Calculated properties

Calculations on the (1̄ 1 1) Ti₇W(CO₃)₁₆ surface (P1̄) with r2SCAN meta-GGA yield a specific surface energy of 0.51 J/m².
With r²SCAN+rVV10, we obtain for Li₃Y₅S₈ (R3̄m) an elongation of the Wulff polyhedron of 1, an equilibrium crystal shape (ECS) flatness of 1.039, a dominant facet family's share of the equilibrium crystal shape (ECS) area of 96 %, a Wulff-averaged surface energy of 0.73 J/m², a formation energy of a 5-nanometer particle of -2.055 eV atom⁻¹ and a Wadell sphericity of the Wulff polyhedron of 0.82.
With the study of a defect (r²SCAN+rVV10, against HSE06's band edges, with one trapped carrier's self-interaction removed), we obtain for the Zn_{In} defect in In₂Se₅ (C2/m) a defect formation energy at mid-gap under the most favorable growth conditions of -0.12 eV.
Calculations on Ni₅Ir₃ (Cmmm) with r2SCAN meta-GGA yield a largest local moment of 0.72 μ_B, a volume magnetization μ_0M of 0.33 T, a modulus of the electron spin polarization P(E_F) of 12 % and an energy gain of the FM state over the most stable alternative spin configuration of 7 meV per magnetic atom.
With DFT (PBEsol), we obtain for Hf5Al3N (P63/mcm) a shear modulus G of 85 GPa and a Young's modulus of 210 GPa.
With r2SCAN meta-GGA, we obtain for α-titanium a crystallographic density D_x of 4.59 g/cm^3, an atomisation energy per atom of 4.67 eV atom⁻¹ and a density of states at the Fermi level of 0.811 per eV per atom. In experiments on it, the density is 4.54 g/cm³ (hexagonal) and the cohesive energy is 112.7 kcal/mol (α (hcp), heat of sublimation).
With r²SCAN+rVV10, we obtain for BiIn2S4 (Imma) a total magnetic moment per atom of 0.00 μB per atom.
With r2SCAN meta-GGA, we obtain for In₆Al₇ (R3̄m) a cell volume per atom of 20.9 Å^3/atom.
With r2SCAN meta-GGA, we obtain for yttrium fluoride (Immm) a computed lowest direct bandgap of 7.86 eV.
With r2SCAN meta-GGA, we obtain for the (101) surface of ScNiB2 (Pnma) (no spin) a work function φ of 2.99 eV.
With r2SCAN meta-GGA, we obtain for Ga₂Si₂O₇ (C2/c) a high-frequency dielectric constant of 2.99, a frequency of the lowest-lying optic mode at the zone centre of 123 cm⁻¹ and a highest phonon frequency at Γ with the non-analytical term correction of 1168 cm⁻¹.
Calculations on Sc₆ReO₁₂ (R3̄) with r2SCAN meta-GGA yield an E_form of -3.40 eV atom⁻¹.
Calculations on SrPbCl₂F₂ (P4mm) with HSEsol yield an E_form of -2.67 eV atom⁻¹.
Calculations on HfTi₂C₂ (R3̄m) with DFT (PBEsol) yield a cell volume per atom of 12.8 Å^3/atom.
Calculations on YTi₂Ga₄ (I4/mmm) with r2SCAN meta-GGA yield a total magnetic moment per atom of 0.00 μB per atom.
With r2SCAN meta-GGA, we obtain for Y₁₃Co₂ (C2/m) a total magnetic moment per atom of 0.00 μB per atom.